Relaxed structures from a DFT study of Pt on Ga's site in Ga7AlAs8 (F-43m)

They can include metastable forms and reference structures, such as a clean host or a free molecule. Learned potentials proposed many of the starting structures, and made any amorphous part.

A periodic cell (Al4As32Ga27Pt, charge -2, atomic moments summing to 0.7 μB), relaxed in r2SCAN:
64
Lattice="0 11.3396 0 -11.3396 0 0 0 0 11.3396" pbc="T T T"
Ga -2.778 2.785 0.037
Ga -8.51 2.886 0.006
Al -11.298 5.649 0.025
Ga -5.655 5.659 0.01
Ga -2.825 8.501 0.001
Al -5.676 11.337 0.004
As -7.092 1.423 1.41
As -1.343 1.384 1.45
As -4.215 4.248 1.428
As -9.9 4.252 1.416
As -7.064 7.096 1.417
As -1.411 7.075 1.42
As -9.918 9.917 1.403
As -4.258 9.912 1.407
Ga -8.546 0.036 2.845
Ga -2.81 0.007 2.782
Ga -5.662 2.836 2.833
Pt -0.032 2.909 2.79
Ga -8.513 5.667 2.783
Ga -11.334 8.505 2.834
Ga -5.663 8.513 2.823
Ga -2.8 5.661 2.893
As -10.009 1.442 4.198
As -4.217 1.427 4.243
As -7.096 4.259 4.243
As -7.084 9.941 4.237
As -1.421 9.927 4.248
As -1.375 4.252 4.286
As -9.918 7.079 4.254
As -4.269 7.093 4.265
Al -11.331 0.016 5.65
Ga -5.665 0.025 5.649
Ga -8.561 2.821 5.613
Ga -2.814 2.895 5.659
Al -5.683 5.664 5.676
Ga -0.046 5.696 5.682
Ga -8.501 8.515 5.656
Ga -2.837 8.514 5.667
As -7.09 1.438 7.068
As -1.418 1.428 7.075
As -9.929 4.266 7.078
As -4.261 4.264 7.1
As -7.092 7.093 7.088
As -1.423 7.12 7.113
As -9.92 9.934 7.076
As -4.259 9.941 7.079
Ga -8.502 0.014 8.494
Ga -2.83 0.013 8.499
Ga -11.333 2.836 8.505
Ga -5.661 2.85 8.5
Ga -8.503 5.667 8.509
Ga -2.829 5.669 8.514
Ga -11.316 8.514 8.502
Ga -5.665 8.511 8.5
As -9.915 1.417 9.931
As -4.255 1.416 9.928
As -7.067 4.252 9.913
As -1.407 4.252 9.937
As -9.927 7.083 9.923
As -4.252 7.085 9.928
As -7.089 9.925 9.916
As -1.418 9.91 9.898
Ga -8.497 8.493 11.335
Ga -0.028 11.328 11.329

A periodic cell (Al4As32Ga27Pt, atomic moments summing to 0.7 μB), relaxed in r2SCAN:
64
Lattice="0 11.3396 0 -11.3396 0 0 0 0 11.3396" pbc="T T T"
Ga -2.827 2.854 0.017
Al -11.309 5.669 0.004
Ga -2.822 8.506 0.003
Al -5.671 11.337 0.007
Ga -11.318 0.048 0.052
As -7.086 1.419 1.414
As -9.863 4.288 1.382
As -4.269 4.261 1.411
As -7.07 7.11 1.4
As -1.409 7.078 1.413
As -9.917 9.921 1.426
As -4.249 9.918 1.409
As -1.44 1.452 1.529
Ga -8.501 0.011 2.838
Ga -5.668 2.829 2.835
Pt -11.297 2.897 2.772
Ga -8.471 5.686 2.805
Ga -2.839 5.669 2.823
Ga -5.659 8.508 2.82
Ga -0.007 8.505 2.834
Ga -2.858 11.323 2.856
As -9.985 1.405 4.223
As -1.454 4.158 4.199
As -7.084 4.255 4.242
As -9.919 7.075 4.233
As -4.272 1.404 4.266
As -4.259 7.083 4.26
As -7.084 9.914 4.255
As -1.422 9.916 4.258
Ga -8.514 2.83 5.628
Ga -11.326 5.624 5.617
Ga -2.854 2.825 5.676
Al -5.674 5.662 5.674
Ga -8.508 8.498 5.668
Ga -2.834 8.498 5.668
Ga -5.677 11.329 5.681
Al -0.004 11.332 5.67
As -7.095 1.416 7.085
As -1.417 1.416 7.082
As -9.923 4.236 7.073
As -4.249 4.258 7.091
As -7.086 7.088 7.083
As -1.41 7.069 7.069
As -9.918 9.926 7.083
As -4.244 9.921 7.094
Ga -8.508 0.003 8.511
Ga -2.826 0.009 8.509
Ga -0.005 2.832 8.504
Ga -5.66 2.852 8.499
Ga -8.506 5.675 8.493
Ga -2.825 5.666 8.506
Ga -11.307 8.508 8.5
Ga -5.666 8.506 8.502
As -9.918 1.435 9.935
As -4.251 1.411 9.93
As -7.072 4.265 9.898
As -1.405 4.256 9.932
As -9.922 7.089 9.915
As -4.242 7.092 9.919
As -7.082 9.927 9.918
As -1.407 9.941 9.938
Ga -8.471 2.864 11.329
Ga -5.671 5.682 11.325
Ga -8.503 8.51 11.326

A periodic cell (Al4As32Ga27Pt, atomic moments summing to 1.9 μB), relaxed in r2SCAN:
64
Lattice="0 11.3396 0 -11.3396 0 0 0 0 11.3396" pbc="T T T"
Ga -8.504 2.836 0.004
Al -0.008 5.656 0.013
As -7.076 1.417 1.409
As -1.417 1.418 1.403
As -9.937 4.23 1.438
As -4.248 4.255 1.414
As -7.088 7.085 1.412
As -1.416 7.095 1.411
As -9.919 9.925 1.414
As -4.253 9.922 1.409
Ga -8.494 0.005 2.824
Ga -2.832 0 2.826
Ga -5.667 2.838 2.83
Pt -0.014 2.815 2.849
Ga -8.505 5.665 2.832
Ga -2.834 5.683 2.826
Ga -11.336 8.508 2.832
Ga -5.666 8.502 2.82
As -4.247 1.422 4.246
As -1.414 4.262 4.248
As -1.411 9.927 4.247
As -9.909 1.414 4.255
As -7.077 4.259 4.251
As -9.916 7.092 4.251
As -4.257 7.09 4.259
As -7.077 9.923 4.252
Ga -5.66 0.004 5.664
Ga -8.494 2.845 5.664
Ga -2.832 2.842 5.668
Ga -11.329 5.678 5.667
Al -5.672 5.674 5.675
Ga -8.496 8.508 5.669
Ga -2.83 8.511 5.661
Al -11.336 11.338 5.67
As -7.078 1.416 7.085
As -1.411 1.421 7.08
As -9.918 4.254 7.083
As -4.253 4.26 7.086
As -7.086 7.09 7.092
As -1.417 7.095 7.086
As -9.915 9.922 7.086
As -4.247 9.926 7.08
Ga -8.498 0 8.5
Ga -2.831 0.006 8.495
Ga -11.337 2.837 8.499
Ga -5.665 2.847 8.505
Ga -8.504 5.675 8.506
Ga -2.832 5.675 8.499
Ga -11.32 8.502 8.507
Ga -5.663 8.51 8.498
As -9.917 1.419 9.916
As -4.257 1.408 9.918
As -7.087 4.256 9.922
As -1.415 4.256 9.914
As -9.928 7.073 9.934
As -4.253 7.087 9.919
As -7.088 9.916 9.917
As -1.418 9.922 9.912
Ga -11.329 0.001 11.329
Ga -2.836 2.842 11.324
Ga -5.669 5.671 11.336
Ga -8.505 8.501 11.333
Ga -2.834 8.508 11.332
Al -5.672 11.332 11.333

A periodic cell (Al4As32Ga27Pt, charge +2, atomic moments summing to 0.6 μB), relaxed in r2SCAN:
64
Lattice="0 11.3396 0 -11.3396 0 0 0 0 11.3396" pbc="T T T"
As -7.076 1.426 1.411
As -1.415 1.421 1.443
As -9.942 4.225 1.444
As -4.263 4.251 1.415
As -7.088 7.085 1.406
As -1.409 7.097 1.409
As -9.922 9.909 1.417
As -4.248 9.926 1.408
Ga -8.492 0.003 2.784
Ga -5.666 2.832 2.837
Ga -8.493 5.68 2.844
Ga -2.837 5.687 2.783
Ga -5.666 8.504 2.807
Ga -0.006 8.508 2.836
Pt -0.014 2.813 2.85
Ga -2.846 11.324 2.856
As -4.255 1.417 4.249
As -1.411 4.222 4.244
As -7.078 4.258 4.242
As -9.917 7.096 4.243
As -9.947 1.417 4.254
As -4.25 7.08 4.26
As -7.087 9.928 4.258
As -1.416 9.917 4.25
Ga -5.66 0 5.669
Ga -2.846 2.811 5.684
Ga -8.491 2.885 5.668
Ga -11.286 5.681 5.67
Al -5.671 5.671 5.673
Ga -8.496 8.508 5.672
Ga -2.834 8.508 5.662
Al -0.03 11.32 5.689
As -7.088 1.41 7.08
As -1.417 1.417 7.091
As -9.92 4.251 7.101
As -4.247 4.261 7.082
As -7.082 7.091 7.087
As -1.42 7.087 7.079
As -9.912 9.924 7.083
As -4.251 9.918 7.087
Ga -2.837 0.005 8.498
Ga -0.006 2.831 8.499
Ga -5.665 2.862 8.503
Ga -8.492 5.687 8.506
Ga -2.832 5.675 8.498
Ga -11.303 8.502 8.506
Ga -5.664 8.509 8.5
Ga -8.497 11.337 8.501
As -9.918 1.426 9.912
As -4.252 1.407 9.926
As -7.086 4.262 9.921
As -1.408 4.259 9.911
As -9.918 7.076 9.932
As -4.248 7.089 9.918
As -7.085 9.92 9.916
As -1.423 9.928 9.919
Ga -8.492 2.825 11.328
Ga -2.837 2.882 11.317
Ga -5.668 5.682 11.327
Al -0.013 5.67 11.338
Ga -8.494 8.502 11.323
Ga -2.833 8.51 11.333
Ga -11.289 11.338 11.326
Al -5.672 11.334 11.336

A periodic cell (Al4As32Ga27Pt, charge -3), relaxed in r2SCAN with forces of up to 0.16 eV/Å left:
64
Lattice="0 11.3396 0 -11.3396 0 0 0 0 11.3396" pbc="T T T"
Al -5.689 0.017 0.001
Pt -10.968 0.384 0.04
Ga -2.833 2.846 0.065
Ga -8.507 8.524 0.061
Ga -9.202 2.157 0.391
As -1.357 1.472 1.407
As -4.258 4.332 1.402
As -7.026 7.104 1.408
As -1.394 7.13 1.395
As -9.882 9.996 1.413
As -4.212 9.962 1.391
As -7.128 1.374 1.461
As -9.985 4.227 1.465
Ga -2.779 0.085 2.772
Ga -5.689 2.876 2.779
Ga -8.474 5.66 2.78
Ga -2.827 5.735 2.827
Ga -5.613 8.535 2.825
Ga -11.27 8.567 2.773
Ga -0.111 2.897 2.921
Ga -8.45 11.246 2.92
As -9.921 1.431 4.249
As -4.25 1.46 4.188
As -7.08 4.269 4.244
As -9.893 7.096 4.185
As -1.403 9.951 4.208
As -1.459 4.35 4.333
As -4.24 7.117 4.284
As -7.004 9.89 4.335
Al -11.336 0.015 5.649
Ga -5.585 0.056 5.664
Ga -8.508 2.844 5.665
Ga -2.894 2.867 5.665
Al -5.667 5.681 5.683
Ga -11.298 5.772 5.667
Ga -8.488 8.451 5.663
Ga -2.798 8.555 5.673
As -7.02 1.445 7.04
As -1.46 1.435 7.032
As -9.903 4.337 7.038
As -9.912 9.892 7.029
As -4.284 4.268 7.126
As -7.082 7.066 7.122
As -1.385 7.157 7.12
As -4.208 9.961 7.115
Ga -0.04 2.901 8.37
Ga -8.45 11.313 8.374
Ga -2.815 5.694 8.499
Ga -5.657 8.525 8.503
Ga -2.763 0.008 8.58
Ga -5.738 2.891 8.593
Ga -8.451 5.612 8.592
Ga -11.337 8.602 8.586
As -9.837 1.517 9.518
As -4.254 1.438 9.947
As -1.416 4.246 9.915
As -9.91 7.098 9.942
As -4.202 7.143 9.912
As -7.1 9.936 9.912
As -1.2 10.161 10.049
As -7.218 4.13 10.105
Ga -5.688 5.677 11.238
Al -11.334 5.664 11.337
Ga -2.718 8.629 11.258

A periodic cell (Al8As64Ga55Pt, charge +1), relaxed in r2SCAN:
128
Lattice="-11.3396 0 11.3396 0 11.3396 11.3396 -11.3396 11.3396 0" pbc="T T T"
As -1.355 1.333 1.367
As -4.232 4.225 1.407
As -7.083 7.095 1.426
As -9.838 10.056 1.514
Ga -8.496 5.665 2.836
Ga -11.316 8.541 2.848
Ga -11.3 14.128 2.83
As -4.236 1.42 4.242
As -1.407 4.227 4.24
As -4.239 7.063 4.241
As -7.075 4.249 4.253
As -9.905 7.091 4.259
As -12.74 9.927 4.283
As -7.037 9.897 4.3
As -9.891 12.761 4.288
Al -5.665 5.669 5.668
Ga -14.172 8.497 5.68
Ga -8.493 8.498 5.693
Al -11.325 11.353 5.692
Ga -14.164 14.169 5.68
As -4.295 9.898 7.036
As -7.095 1.421 7.092
As -9.922 4.227 7.099
As -4.255 4.252 7.084
As -12.753 7.082 7.094
As -7.089 7.063 7.099
As -1.426 7.095 7.081
As -15.587 9.927 7.093
As -9.917 9.921 7.094
As -12.747 12.762 7.102
As -7.083 12.765 7.09
As -9.921 15.614 7.104
Ga -8.51 5.653 8.516
Ga -11.334 8.504 8.508
Ga -5.681 8.502 8.502
Ga -14.169 11.345 8.512
Ga -8.5 11.341 8.506
Ga -17.002 14.169 8.511
Ga -11.336 14.187 8.517
Ga -14.171 17.007 8.504
As -1.493 10.079 9.819
As -12.755 4.238 9.916
As -7.103 4.223 9.929
As -15.586 7.082 9.92
As -9.923 7.079 9.924
As -4.244 7.101 9.912
As -18.408 9.93 9.929
As -12.753 9.921 9.922
As -7.085 9.924 9.921
As -15.584 12.76 9.929
As -9.918 12.759 9.922
As -4.274 12.764 9.887
As -12.746 15.611 9.932
As -7.101 15.616 9.922
As -9.936 18.489 9.935
As -9.985 1.331 9.966
Ga -17.002 5.666 11.334
Al -11.343 5.663 11.332
Ga -5.67 5.67 11.34
Ga -14.173 8.506 11.339
Ga -8.506 8.507 11.33
Ga -2.825 8.558 11.325
Ga -11.339 11.345 11.336
Al -16.999 11.353 11.347
Al -5.677 11.357 11.321
Ga -14.165 14.185 11.337
Ga -8.51 14.188 11.338
Al -11.336 17.044 11.337
Pt -11.338 22.513 11.337
Ga -19.842 8.549 11.359
Ga -19.861 14.12 11.373
As -9.927 4.24 12.748
As -12.756 7.08 12.748
As -7.092 7.085 12.748
As -9.922 9.923 12.748
As -4.269 9.936 12.742
As -7.09 12.763 12.743
As -15.576 15.614 12.75
As -9.925 15.614 12.746
As -12.736 18.489 12.739
As -15.592 9.922 12.752
As -18.401 12.759 12.784
As -12.755 12.762 12.753
Ga -14.16 5.651 14.162
Ga -16.989 8.499 14.178
Ga -11.343 8.506 14.161
Ga -5.673 8.5 14.165
Ga -14.177 11.343 14.165
Ga -8.507 11.347 14.158
Ga -16.993 14.203 14.176
Ga -11.336 14.189 14.158
Ga -5.669 14.166 14.163
Ga -19.843 16.997 14.168
Ga -14.16 17.051 14.154
Ga -14.165 22.623 14.179
Ga -19.74 11.357 14.283
As -9.925 7.084 15.576
As -12.759 9.924 15.575
As -7.09 9.929 15.578
As -15.593 12.766 15.583
As -9.924 12.764 15.572
As -18.421 15.603 15.596
As -12.753 15.618 15.566
As -15.587 18.442 15.585
Ga -14.173 8.502 16.986
Ga -8.505 8.499 16.992
Ga -17.005 11.355 17.008
Al -11.353 11.359 16.976
Ga -19.833 14.201 17.033
Ga -14.185 14.209 16.975
Ga -8.507 14.169 16.996
Ga -22.67 17.008 17.004
Al -17.011 17.03 17.002
Ga -11.341 17.005 17.013
Ga -17.006 22.66 17.005
As -9.935 9.935 18.387
As -12.785 12.769 18.379
As -15.603 15.606 18.409
As -18.432 18.441 18.423
Ga -14.273 11.368 19.724
Ga -11.348 8.549 19.83
Ga -11.371 14.128 19.841
Ga -17.025 14.204 19.835
Ga -14.179 16.998 19.838
Ga -17.006 19.838 19.844
Ga -19.847 22.625 19.834
Ga -19.857 17.05 19.858
Ga -14.156 14.125 22.644

A periodic cell (Al8As64Ga55Pt, charge -2, atomic moments summing to 0.7 μB), relaxed in r2SCAN:
128
Lattice="-11.3396 0 11.3396 0 11.3396 11.3396 -11.3396 11.3396 0" pbc="T T T"
Ga -2.807 2.828 0.028
Ga -5.665 5.665 0.011
Ga -8.521 8.513 0.057
As -1.341 1.412 1.338
As -4.255 4.251 1.419
As -7.076 7.07 1.421
As -9.928 9.928 1.418
Ga -2.776 0.029 2.771
Ga -5.665 2.838 2.841
Ga -0.026 2.825 2.801
Ga -8.496 5.663 2.842
Ga -2.841 5.666 2.842
Ga -11.285 8.508 2.818
Ga -5.673 8.502 2.841
Ga -8.52 11.29 2.814
As -4.238 1.406 4.235
As -12.743 9.923 4.224
As -9.924 12.755 4.225
As -7.079 4.249 4.259
As -1.416 4.251 4.253
As -9.918 7.068 4.26
As -4.249 7.091 4.254
As -7.077 9.926 4.259
Ga -14.162 8.521 5.648
Al -11.34 11.347 5.641
Ga -5.669 0.01 5.668
Ga -8.496 2.84 5.677
Ga -2.84 2.837 5.659
Ga -11.325 5.666 5.674
Al -5.668 5.678 5.668
Ga -0.011 5.666 5.665
Ga -8.499 8.502 5.659
Ga -2.837 8.504 5.68
Ga -5.666 11.321 5.672
Ga -8.516 14.161 5.654
As -7.098 1.407 7.1
As -4.256 4.249 7.077
As -9.919 4.254 7.083
As -12.76 7.089 7.076
As -7.085 7.091 7.084
As -1.416 7.072 7.081
As -15.596 9.92 7.082
As -9.929 9.928 7.068
As -4.258 9.926 7.083
As -12.758 12.754 7.075
As -7.086 12.756 7.084
As -9.923 15.591 7.086
Ga -11.307 2.832 8.533
Ga -5.671 2.838 8.496
Ga -14.173 5.67 8.505
Ga -8.496 5.667 8.495
Ga -2.84 5.665 8.496
Ga -17.028 8.522 8.518
Ga -11.335 8.505 8.492
Ga -5.664 8.503 8.5
Ga -0.053 8.518 8.528
Ga -14.175 11.341 8.497
Ga -8.505 11.331 8.496
Ga -2.815 11.292 8.528
Ga -11.346 14.173 8.5
Ga -5.659 14.162 8.514
Ga -8.519 17.021 8.518
Ga -8.561 0.037 8.567
As -12.759 4.261 9.92
As -7.078 4.255 9.919
As -15.6 7.09 9.919
As -9.921 7.087 9.916
As -4.263 7.068 9.92
As -18.45 9.926 9.939
As -12.757 9.921 9.917
As -7.08 9.928 9.924
As -1.414 9.933 9.934
As -15.595 12.754 9.918
As -9.921 12.755 9.92
As -4.231 12.757 9.926
As -12.751 15.596 9.924
As -7.088 15.591 9.922
As -9.927 18.447 9.929
As -9.989 1.429 9.995
Ga -8.526 2.836 11.311
Al -11.343 5.672 11.336
Ga -5.673 5.668 11.334
Ga -14.181 8.505 11.342
Ga -8.502 8.507 11.333
Ga -2.82 8.512 11.285
Al -17.027 11.347 11.339
Ga -11.34 11.339 11.338
Al -5.653 11.349 11.336
Ga -14.173 14.173 11.332
Ga -8.505 14.176 11.346
Al -11.34 17.03 11.339
Pt -11.323 22.614 11.334
As -4.233 9.927 12.738
As -9.923 4.265 12.754
As -12.761 7.089 12.76
As -7.084 7.094 12.76
As -15.601 9.927 12.752
As -9.922 9.923 12.76
As -18.447 12.756 12.752
As -12.755 12.755 12.76
As -7.083 12.755 12.758
As -15.589 15.589 12.757
As -9.927 15.599 12.753
As -12.753 18.445 12.751
Ga -8.511 5.672 14.173
Ga -11.346 8.507 14.183
Ga -5.653 8.524 14.163
Ga -14.176 11.331 14.18
Ga -8.504 11.346 14.18
Ga -17.021 14.161 14.165
Ga -11.331 14.175 14.179
Ga -14.159 17.02 14.163
As -9.921 7.094 15.602
As -12.75 9.93 15.608
As -7.087 9.923 15.597
As -15.591 12.756 15.596
As -9.922 12.755 15.604
As -18.425 15.595 15.593
As -12.755 15.59 15.595
As -15.591 18.43 15.588
Ga -8.52 8.525 17.034
Al -11.342 11.35 17.038
Ga -14.162 14.162 17.026
Al -17.011 17.015 17.008
As -15.597 15.595 18.423
As -18.431 18.431 18.431
As -9.938 9.931 18.456
As -12.753 12.758 18.457

A periodic cell (Al8As64Ga55Pt, atomic moments summing to 0.7 μB), relaxed in r2SCAN:
128
Lattice="-11.3396 0 11.3396 0 11.3396 11.3396 -11.3396 11.3396 0" pbc="T T T"
Ga -8.512 8.486 0.032
As -1.349 1.436 1.319
As -4.244 4.25 1.411
As -7.075 7.07 1.428
As -9.914 9.884 1.478
Ga -8.493 5.652 2.841
Ga -5.668 8.507 2.838
Ga -8.506 11.308 2.847
Ga -11.311 8.456 2.867
As -4.228 1.413 4.232
As -1.414 4.251 4.248
As -12.733 9.919 4.242
As -9.921 12.756 4.243
As -7.068 4.239 4.256
As -9.902 7.054 4.278
As -4.245 7.087 4.251
As -7.07 9.92 4.269
Ga -8.503 2.837 5.668
Ga -11.34 5.667 5.675
Al -5.666 5.676 5.666
Ga -14.175 8.516 5.658
Ga -8.496 8.504 5.673
Ga -2.834 8.509 5.673
Al -11.338 11.348 5.663
Ga -5.663 11.332 5.676
Ga -14.17 14.174 5.669
Ga -8.505 14.17 5.666
As -7.108 1.416 7.108
As -4.259 4.25 7.079
As -9.916 4.262 7.078
As -12.759 7.099 7.074
As -7.075 7.087 7.092
As -1.42 7.087 7.093
As -15.597 9.924 7.09
As -9.924 9.927 7.076
As -4.248 9.925 7.088
As -12.757 12.755 7.085
As -7.087 12.753 7.086
As -9.924 15.589 7.089
Ga -8.501 5.676 8.501
Ga -17.036 8.524 8.515
Ga -11.336 8.51 8.497
Ga -5.662 8.511 8.506
Ga -0.007 8.515 8.522
Ga -14.174 11.342 8.505
Ga -8.504 11.334 8.503
Ga -17.006 14.173 8.506
Ga -11.343 14.171 8.507
Ga -5.666 14.171 8.504
Ga -14.174 16.998 8.502
Ga -8.508 17.009 8.511
As -10.044 1.468 9.934
As -7.091 4.248 9.921
As -12.77 4.298 9.902
As -15.61 7.106 9.922
As -9.918 7.095 9.917
As -4.239 7.09 9.919
As -12.756 9.923 9.921
As -7.077 9.93 9.926
As -1.375 10.001 9.942
As -15.592 12.755 9.922
As -9.921 12.755 9.923
As -4.24 12.759 9.914
As -12.753 15.591 9.927
As -7.086 15.59 9.925
As -9.927 18.432 9.929
As -18.457 9.933 9.952
Ga -14.157 2.848 11.311
Ga -8.539 2.83 11.347
Ga -17.004 5.668 11.338
Al -11.341 5.687 11.333
Ga -14.181 8.512 11.342
Ga -8.499 8.511 11.336
Ga -11.34 11.341 11.341
Al -17.019 11.351 11.341
Al -5.658 11.353 11.333
Ga -14.173 14.172 11.338
Ga -8.505 14.173 11.345
Ga -17.008 17.012 11.345
Al -11.34 17.011 11.342
Ga -14.139 19.861 11.331
Pt -22.583 11.31 11.395
As -4.238 9.93 12.738
As -9.92 4.286 12.76
As -12.758 7.095 12.757
As -7.078 7.098 12.759
As -15.601 9.931 12.753
As -9.921 9.923 12.758
As -18.454 12.746 12.752
As -12.756 12.756 12.761
As -7.083 12.754 12.755
As -15.597 15.585 12.756
As -9.923 15.593 12.756
As -12.749 18.429 12.759
Ga -14.116 22.659 14.125
Ga -11.322 2.836 14.156
Ga -14.172 5.672 14.171
Ga -11.343 8.51 14.18
Ga -14.177 11.335 14.177
Ga -8.503 11.343 14.175
Ga -17.03 14.166 14.167
Ga -11.336 14.176 14.177
Ga -5.66 14.171 14.165
Ga -19.832 17.02 14.183
Ga -14.177 17.008 14.17
Ga -16.99 19.851 14.172
As -9.919 7.095 15.597
As -12.753 9.931 15.602
As -7.082 9.922 15.589
As -15.604 12.755 15.584
As -9.92 12.757 15.594
As -18.424 15.595 15.597
As -12.759 15.594 15.591
As -15.59 18.427 15.593
Al -11.345 11.356 17.017
Ga -14.189 14.177 17.001
Ga -22.673 17.012 17.011
Al -17.013 17.017 17.011
Ga -19.841 19.848 17.019
Ga -17.009 22.67 17.01
As -9.938 9.922 18.424
As -12.772 12.772 18.418
As -15.6 15.6 18.422
As -18.43 18.429 18.434
Ga -14.159 11.328 19.845
Ga -11.372 14.218 19.815
Ga -14.194 17.037 19.831
Ga -8.566 11.325 19.887

A periodic cell (Al8As64Ga55Pt, charge +1), relaxed in r2SCAN:
128
Lattice="-11.3396 0 11.3396 0 11.3396 11.3396 -11.3396 11.3396 0" pbc="T T T"
As -1.376 1.354 1.393
As -4.239 4.237 1.414
As -7.088 7.096 1.42
As -9.95 9.954 1.435
Ga -8.502 5.669 2.831
Ga -11.354 8.504 2.851
As -4.246 1.42 4.248
As -1.417 4.241 4.244
As -7.079 4.254 4.247
As -4.249 7.077 4.247
As -9.909 7.087 4.259
As -12.752 9.924 4.27
As -7.078 9.91 4.259
As -9.917 12.758 4.268
Al -5.664 5.665 5.667
Ga -14.179 8.502 5.679
Ga -8.501 8.504 5.684
Al -11.333 11.341 5.683
Ga -14.167 14.169 5.674
As -7.079 1.425 7.077
As -9.912 4.257 7.075
As -4.248 4.253 7.084
As -12.752 7.088 7.093
As -7.079 7.079 7.085
As -1.421 7.093 7.083
As -15.589 9.927 7.094
As -9.918 9.922 7.093
As -4.255 9.912 7.076
As -12.749 12.759 7.092
As -7.086 12.76 7.089
As -9.92 15.602 7.09
Ga -8.505 5.671 8.505
Ga -2.831 5.671 8.502
Ga -17.011 8.507 8.506
Ga -11.333 8.504 8.51
Ga -5.677 8.506 8.503
Ga -14.168 11.346 8.51
Ga -8.504 11.342 8.508
Ga -17 14.171 8.504
Ga -11.339 14.184 8.507
As -9.941 1.411 9.921
As -12.749 4.246 9.919
As -7.082 4.253 9.913
As -15.588 7.089 9.924
As -9.922 7.08 9.923
As -4.253 7.091 9.913
As -18.427 9.936 9.925
As -12.754 9.923 9.923
As -7.088 9.922 9.92
As -1.416 9.956 9.933
As -15.588 12.76 9.926
As -9.922 12.764 9.921
As -4.258 12.755 9.917
As -12.752 15.605 9.923
As -7.087 15.6 9.92
As -9.924 18.44 9.921
Al -11.337 5.664 11.336
Ga -19.853 8.526 11.33
Ga -14.168 8.504 11.342
Ga -8.509 8.505 11.333
Ga -2.835 8.513 11.348
Al -17.002 11.343 11.339
Ga -11.338 11.344 11.336
Al -5.676 11.341 11.333
Ga -19.841 14.171 11.345
Ga -14.169 14.184 11.334
Ga -8.505 14.183 11.337
Ga -17.008 17.012 11.345
Al -11.337 17.022 11.336
As -12.752 7.078 12.75
As -4.257 9.927 12.75
As -7.086 12.76 12.746
As -9.922 15.605 12.749
As -9.923 4.245 12.75
As -7.09 7.088 12.75
As -15.588 9.925 12.752
As -9.923 9.924 12.751
As -18.421 12.756 12.754
As -12.755 12.765 12.751
As -15.588 15.599 12.754
As -12.753 18.434 12.755
Ga -14.167 5.665 14.166
Ga -8.503 5.668 14.171
Ga -16.996 8.505 14.17
Ga -11.343 8.505 14.163
Ga -5.673 8.505 14.172
Ga -14.17 11.342 14.165
Ga -8.507 11.347 14.163
Ga -19.83 11.363 14.193
Ga -22.656 14.159 14.171
Ga -17.008 14.187 14.174
Ga -11.335 14.184 14.164
Ga -5.67 14.169 14.166
Ga -14.178 17.023 14.174
Ga -14.172 22.655 14.18
As -9.925 7.088 15.583
As -12.755 9.925 15.582
As -7.09 9.928 15.582
As -15.589 12.762 15.582
As -9.925 12.761 15.581
As -18.424 15.6 15.591
As -12.755 15.599 15.583
As -15.594 18.435 15.592
Ga -14.17 8.505 16.993
Ga -8.503 8.506 17
Al -11.34 11.344 16.992
Ga -17.005 11.36 17.005
Ga -19.835 14.19 17.016
Ga -14.18 14.19 16.997
Ga -8.503 14.172 16.995
Ga -22.671 17.01 17.003
Al -17.009 17.019 17.006
Ga -11.349 17.012 17.007
Ga -17.006 22.67 17.004
As -9.924 9.932 18.413
As -12.756 12.761 18.406
As -15.593 15.6 18.421
As -18.424 18.437 18.421
Ga -11.327 8.522 19.839
Ga -8.502 11.336 19.832
Ga -14.184 11.365 19.822
Ga -17.01 14.188 19.837
Ga -11.351 14.18 19.824
Ga -19.839 17.026 19.841
Ga -14.176 17.007 19.843
Ga -14.157 14.152 22.657
Ga -17.004 17.009 22.671
Pt -22.648 22.662 22.656
